Computed values

| compound | symmetry | system | method | remark | result | experiment |
|---|---|---|---|---|---|---|
| a free-standing (111) film of 5 cation layers cut from polar orthorhombic (Pca21) Hf0.5Zr0.5O2 | - | polar axis c, Hf and Zr in alternate planes, with 1 × (Cl⁻ added on the positive face and H⁺ added on the negative face) per 45 Å² cell | one-shot HSE06 on r2SCAN+rVV10 orbitals and geometries | not checked against measurements | surface energy σ (mean of both faces, relative to the crystal and free HCl at 0 K) 0.88 J m-2; energy above the monoclinic bulk (space group P21/c), with HCl referenced to the free molecule at 0 K 316.4 meV per cation; energy of the uncleaved crystal above the bulk monoclinic phase (space group P21/c) 66.1 meV per cation; total-energy change per pair of compensating surface charges, relative to the bare film, with HCl consumed (negative if favored) -2.333 eV | - |
| freestanding HfO2 membrane with (100) faces and 6 cation layers, derived from the monoclinic P21/c polymorph | - | surface loading of 2 HF for every 27 Å² of each face | one-shot HSE06 on r2SCAN+rVV10 orbitals and geometries | not checked against measurements | surface energy σ (mean of both faces, relative to the crystal and free HF at 0 K) -0.72 J m-2; energy above the monoclinic bulk (space group P21/c), with HF referenced to the free molecule at 0 K -204.6 meV per cation; adsorption energy per HF relative to the bare film (negative if favorable) -2.164 eV | - |
| free-standing ZrO2 slab (parent phase: polar orthorhombic Pca21, orientation: (001), cation layers: 4) | - | P ∥ c, OH⁻(ads) on the P+ face and H⁺(ads) on the P− face, 1 of each per 27 Å² cell | PBEsol on r2SCAN+rVV10 geometries | not checked against measurements | surface energy σ (mean of both faces, relative to the crystal and free H2O at 0 K) 1.14 J m-2; energy above the monoclinic bulk (space group P21/c), with H2O referenced to the free molecule at 0 K 526.1 meV per cation; energy of the uncleaved crystal above the bulk monoclinic phase (space group P21/c) 52.3 meV per cation | - |
| free-standing fluorite-type CeO2 (Fm-3m) nanosheet with (100) faces and 5 cation layers | - | clean slab | r2SCAN+rVV10 | not checked against measurements | surface energy σ (mean of both faces) 1.91 J m-2; energy relative to the bulk cubic (fluorite, Fm-3m) phase 701.5 meV per cation; magnitude of the vacuum potential step across the slab 0.01 eV | - |
| free-standing wurtzite (P6_3mc) ZnO(11-20) slab with 10 cation layers | - | surface loading of 1 H2O for every 29 Å² of each face | r2SCAN+rVV10 | this method missed its lab check | surface energy σ (mean of both faces, relative to the crystal and free H2O at 0 K) 0.56 J m-2; adsorption energy per H2O relative to the bare film (negative if favorable) -1.424 eV | - |
| self-supporting (001)-cut sheet of tetragonal anatase (I41/amd) TiO2 made up of 6 layers of cations | - | uncapped, lattice free to relax in plane, pre-relaxation areas | HSE06 on r2SCAN+rVV10 geometries | not checked against measurements | surface energy σ (mean of both faces) 0.87 J m-2; magnitude of the vacuum potential step across the slab 0.00 eV | - |
| unsupported (100) nanosheet of 6 cation layers taken from the θ polymorph of Al2O3 (C2/m) | - | indexed using lattice parameters 11.8, 2.9 and 5.6 Å, 2×1 simulation cell, 1 NH3 per 33 Å² added to each of the two surfaces | LDA on r2SCAN+rVV10 geometries | not checked against measurements | surface energy σ (mean of both faces, relative to the crystal and free NH3 at 0 K) 0.37 J m-2; relative energy (bulk R-3c corundum plus free NH3 at 0 K taken as zero) 190.2 meV per cation; energy of the crystal that it was cut from relative to the bulk α (corundum, R-3c) phase 127.8 meV per cation; adsorption energy per NH3 relative to the bare film (negative if favorable) -1.108 eV | - |
| ScSi | Cmcm | (111) surface, outer planes as cut: Si/Si/Sc/Sc at depths of 0.0/1.7/1.9/2.5 Å, axes: 4.0 × 9.9 × 3.7 Å | rev-vdW-DF2 | not checked against measurements | surface energy σ (at mid-range chemical potentials) 2.34 J m-2; surface energy σ (Si-poor limit) 2.66 J m-2; surface energy σ (Si-rich limit) 2.02 J m-2 | - |
| CoSi2 | - | (2 2 3) facet, CaF₂ structure, non-reconstructed, cut off-axis from (111), complete Si–Co–Si sandwich atop each terrace, step-edge termination of minimum PBEsol energy midway between the Si-rich and Co-rich limits, fewest neighbors on Si (5), 1 more Si per edge repeat than bulk and terraces account for | LDA on rescaled PBEsol geometries | not checked against measurements | surface energy σ (chemical potentials midway between the pure elements' limits) 2.03 J m-2 | - |
| Ni2Si | Pnma | (100) surface, outer planes as cut: Ni/Ni/Ni/Si at depths of 0.0/0.4/1.1/1.3 Å, axes: 5.0 × 3.7 × 7.0 Å | r2SCAN+rVV10//rev-vdW-DF2 | not checked against measurements | surface energy σ (at mid-range chemical potentials) 2.58 J m-2 | - |
| 2-cation-layer α-Ga2O3(11-20) slab (corundum, R-3c) in vacuum | - | indexed with a = 5.0 Å, b = 5.0 Å, c = 13.4 Å, no adsorbates | r2SCAN+rVV10 | not checked against measurements; it may have no barrier to the lower form; only metastable | surface energy σ (mean of both faces) 1.87 J m-2; energy relative to the bulk β (C2/m) phase 1128.9 meV per cation; excess energy over the most stable geometry identified for the same slab 235 meV per cation; magnitude of the vacuum potential step across the slab 0.00 eV | - |
| Al | Fm-3m | (2 2 1) facet, unreconstructed (111) vicinal | RPBE on rescaled PBEsol geometries | not checked against measurements | surface energy σ 0.87 J m-2 | Al (Fm-3m): mean surface energy = 0.98 J/m² (crystal-vapor) |